First-principles data

| crystal | space group | system | theory | remark | average of the two in-plane principal stresses (tension taken as positive) [GPa] |
|---|---|---|---|---|---|
| PbMgSn3Se2Te3 | Amm2, no. 38 | -1% biaxial strain in the (001) plane | PBEsol | - | -1.487 |
| Pt5PdCo6 | Immm, no. 71 | +2.4% biaxial strain in the (001) plane | PET-OMat-S (machine-learned potential) | - | 5.039 |
| ordered PuAs0.75P0.25 | Pm-3m, no. 221 | +0.5% biaxial strain in the (001) plane | r²SCAN | - | 1.019 |
| Hf5Os4Co | P4/mmm, no. 123 | -1.5% biaxial strain in the (001) plane | PBEsol | - | -6.412 |
| In6N4PAs | P3m1, no. 156 | +2% biaxial strain in the (0001) plane, other dimensions held | r²SCAN | - | 3.985 |
| AgPtAu6 | I4/mmm, no. 139 | +0.75% biaxial strain in the (110) plane | r²SCAN | - | 0.874 |
| SiO2 | P21/c | -3% biaxial strain in the (001) plane | BKS (force field) | doubtful | -2.302 |
| Au5Sn | R32, no. 155 | +1.5% biaxial strain in the (0001) plane | HSE06 | - | 1.727 |
| Sr2Zn3Ga4Si | P-4m2, no. 115 | -1.6% biaxial strain in the (001) plane | r²SCAN | - | -1.329 |
| Pb5SnSe6 | P-3m1, no. 164 | +3% biaxial strain in the (11-20) plane, other dimensions held | r²SCAN | - | 3.164 |
| SrRuFeO6 | P-31c | -4.5% biaxial strain in the (0001) plane, other dimensions held | HSE06 | - | -17.92 |
| sodium chloride | R3m, no. 160 | +3% biaxial strain in the (11-20) plane, other dimensions held | PET-OMat-S+D3(BJ) (machine-learned potential) | - | 0.982 |
| thallium(I) telluride | P-3m1, no. 164 | +4.5% biaxial strain in the (0001) plane, other dimensions held | PBEsol | doubtful: it relaxed to a cell whose proportions differ from the given one's by over 8% | 2.182 |
| CoAg | R-3m | +1.6% biaxial strain in the (0001) plane, other dimensions held | r²SCAN | - | 5.555 |
| L12-ordered CoPt3 | - | +2% biaxial strain in the (110) plane | r²SCAN | doubtful: the cells may be in different spin or electronic states, so their differences needn't come from the stated change | 7.947 |
| Mo2VReTe8 | Imm2, no. 44 | +2% biaxial strain in the (010) plane | rev-vdW-DF2 | - | 2.758 |